First-principles data

gaseous TaBr, name: tantalum monobromide; binary-encounter-Bethe (BEB) theory on G0W0 levels//ωB97X-D3(BJ) (remark: not checked against measurements; a ground state's spin is unsure); total electron-impact ionization cross section at 8 eV 0.278 Å²; total electron-impact ionization cross section at 10 eV 1.46 Å²; total electron-impact ionization cross section at 12 eV 2.69 Å²; total electron-impact ionization cross section at 15 eV 4.91 Å²; total electron-impact ionization cross section at 20 eV 7.57 Å²; total electron-impact ionization cross section at 30 eV 10.2 Å²
Al(acac)Cl adsorbed on Al-terminated Ni2Al3(10-11), acac: acetylacetonate; rev-vdW-DF2 (remark: this method missed its lab check); formation energy (against Al(s), CH4(g), H2O(g), HCl(g) and H2(g)) 0.06 eV